{"formula": "α-cristobalite SiO2(101) with 4.9 single silanols per nm²", "case": "band of the O-H stretch of weakly hydrogen-bonded OH bonded to Si (the lower in wavenumber of 2 such; one mode per cell) at the reacting site before the step O-H* + Ir(MeCp)(chd) → O-Ir(chd)* + MeCpH (chd = 1,3-cyclohexadiene), 1.6 nm² cell", "xc": "rev-vdW-DF2", "remark": "such values missed their lab check in r2SCAN+rVV10", "harmonic wavenumber [cm-1]": 3540}